Calculated properties

crystal, symmetry, method, result, experiment
Cu8P, Cmcm, DFT-r2SCAN, density ρ 8.59 g/cm^3; cohesion energy 3.82 eV atom⁻¹; total density of states (TDOS) at E_F 0.281 per eV per atom, -
O4SnW, "Cc, #9", DFT-HSE06, calculated E_g^dir 1.74 eV, "O4SnW (β (cubic), P213): band gap = 2.7 eV (direct, approximate)"
InNiPtSb, "P3m1, #156", DFT-r2SCAN, volume 18.7 Å3/atom, -
AlAs4CuSi2, "Pc, #7", DFT-HSE06, calculated E_g^dir 1.59 eV; density ρ 4.37 g/cm^3; decomposition energy (negative if stable) 9 meV atom⁻¹, -
As2CaNi2Y, "P63/mmc, #194", DFT-r2SCAN, formation enthalpy -1.05 eV atom⁻¹, -
CdK2S4Si, "I-4, #82", DFT-r2SCAN, calculated E_g^dir 3.39 eV, -
anatase-type ZrO2, I41/amd, "r2SCAN, averaged at 300 K", average hole effective mass 2.18 m0, -
Pb2(C2O4)Br2, C2/m, DFT-r2SCAN, density ρ 6.13 g/cm^3; decomposition energy (negative if stable) 50 meV atom⁻¹; cohesion energy 4.72 eV atom⁻¹, -